Simulation summary

When the reaction Si-O + H2S → Si-SH + H-O of one molecule with one Si-O bond in organosilicate glass (SiCOH) with 25% of the bridging O atoms replaced by CH2 (Si32C16O48H32 supercell) (at the activated complex for one 1.62 Å bond taken because it yields a low product, the attacked Si being bonded to 4 O and the leaving O to 2 Si at an angle of 131° to that bond) is calculated with r2SCAN+rVV10 (remark: the glass is a bond-switching model), the Bader charge of the attacked Si is 3.18 e, the Bader charge of the leaving O is -1.55 e, the Bader charge of the molecule's S is -0.54 e and the Bader charge of the transferred H is 0.64 e.

When the tetragonal MoSi2(110) surface (Mo/Si-terminated) containing one Ag-on-Si point defect at a depth of 4.5 Å is calculated with r2SCAN+rVV10 on rescaled rev-vdW-DF2 geometries (remark: the same calculation in rev-vdW-DF2 missed its lab check on pure metals; run without spin, though it may be magnetic), the substitution energy (Ag taken from solid Ag, Si returned to solid Si) is 3.36 eV.

When an interstitial N atom beneath the Rh(100) surface (weakest-bound of 3 N_ads per cell (5.2 nm⁻²) taken to its lowest-energy site with depth between 2.15 and 4.3 Å, the rest remaining N_ads) is calculated with RPBE on rescaled rev-vdW-DF2 geometries (remark: the same calculation in rev-vdW-DF2 missed its lab check on pure metals), the energy relative to N on the surface is 2.03 eV.

We ran PBEsol on r2SCAN geometries on amorphous Ta2O5 with one added Co atom (charge state 0, averaged over cells) (remark: not checked against measurements; a learned potential made the glass; charge or spin leaves the guest in some cells; an electronic state is unsure) and found that its barrier to migrate 10 Å from its lowest site is 1.00 eV.

When a W_Hf center in hafnium zirconate (HfZrO4) (space group Pc, monoclinic) (polar orthorhombic phase, Hf and Zr in alternate (001) planes, charge 0, spin 1, about C1 symmetry, nucleus: W with 7 O at 2.03 to 2.26 Å, part of the defect and with the most spin) is calculated with HSE06, the net spin on the atom (in its Voronoi cell) is 1.521 electrons, the net s spin on the atom (in its PAW sphere) is 0.070 electrons, the net p spin on the atom (in its PAW sphere) is 0.005 electrons, the net d spin on the atom (in its PAW sphere) is 1.450 electrons and the net f spin on the atom (in its PAW sphere) is 0.001 electrons.

We ran HSE06 ΔSCF on r2SCAN+rVV10 geometries on a surface O atom (bonded to 2 Al, and to Al of the adsorbate; 0.1 Å below the adsorbate-free surface's top heavy atom; one of 2 alike) beside the adsorbed product of the step O-H* + O-AlMe(OiPr)* → (O)2Al(OiPr)* + CH4 (earlier: AlMe2(OiPr) monomer binds at O-H and loses Me as CH4) on hydroxylated α-Al2O3(0001), with 15.3 bridging OH per nm² (coverage 0.73 per nm²) (remark: its lab check passed, but had no case like this; the product may have lower forms) and found that its core-level O 1s binding energy (from the vacuum level of the adsorbate-free surface, calibrated to one measured line) is 533.92 eV and its core-level O 1s binding-energy shift (relative to the substrate's own line) is -0.23 eV.

We ran r2SCAN on a nearest-neighbor V_Se–N_Se pair in 2H-tungsten(IV) selenide (2H polytype, at the measured lattice, charge +1, C3v symmetry, local vibrational mode: the 2nd highest of 2) and found that its harmonic wavenumber is 443 cm-1 and its harmonic wavenumber (¹⁵N in place of ¹⁴N at the defect's N) is 431 cm-1.

When the reaction Ir(cod)(Cp)* → Ir(Cp)* + cod* on Ir(111) precovered with 1.2 (Cp) per nm² (1.61 nm² cell, cod: 1,5-cyclooctadiene) is calculated with RPBE//rev-vdW-DF2 (remark: a stray imaginary mode, so a lower structure may lie near; DFT didn't follow the whole path; it binds differently on the clean surface; the clean surface's value is doubtful), the energy of the transition state less that on the clean surface, both relative to the gas is 0.68 eV.

When a nearest-neighbor V_O–Mg_Zr pair in baddeleyite (zirconium(IV) oxide) (charge +1, spin 1/2, on the O site with 3 Zr at a mean 2.09 Å, about C1 symmetry, nucleus: Zr with 7 O at 2.05 to 2.31 Å, 2.31 Å from the atom with the most spin) is calculated with PBEsol on HSE06 geometries (remark: this charge is never the stable one; the isotropic part is numerically unsure by about 3 MHz; the isotropic part lacks core polarization), the isotropic ⁹¹Zr hyperfine coupling a is 8.09 MHz.

We ran LAK on r2SCAN geometries on GaP (F-43m) with S on 3.12% of the P sites (7.7×10²⁰ cm⁻³) (periodic array of neutral dopants, at the undoped r2SCAN lattice, no spin-orbit coupling) (remark: not checked against measurements) and found that its number of free electrons per dopant is 1.

When a Ru_Ti center in rutile titanium(IV) oxide (overall spin moment 1 μB when the defect charge is -1, 0 μB when it is -2) is calculated with DD-r2SCAN (remark: depends on the cell's size; such values missed their lab check), the relaxation energy (charge -1, from the geometry of charge -2) is 0.52 eV, the Huang Rhys factor (charge -1, from the geometry of charge -2) is 10, the effective phonon energy (charge -1, along the -1/-2 configuration coordinate) is 35 meV, the relaxation energy (charge -2, from the geometry of charge -1) is 0.49 eV, the Huang Rhys factor (charge -2, from the geometry of charge -1) is 9.6 and the effective phonon energy (charge -2, along the -1/-2 configuration coordinate) is 33 meV.

When a nearest-neighbor N_S–Cl_S pair in molybdenite (moly disulfide) (space group P63/mmc, hexagonal) (2H polytype, at the measured lattice, charge -1, Cs symmetry, local vibrational mode: the highest of 4) is calculated with RPBE, the harmonic wavenumber is 583 cm-1.